First-principles data

Measurements on CaH2 (Pnma) find a formation enthalpy of -189 kJ/mol (298.15 K).
Task: estimate the revTPSS result for CaH2 (calcium hydride) [Fm-3m].
Answer: formation energy per atom -0.7 eV atom⁻¹

Task: estimate the PBEsol result for Zr2TaB6 [R-3m].
Answer: formation energy per atom -1.0 eV atom⁻¹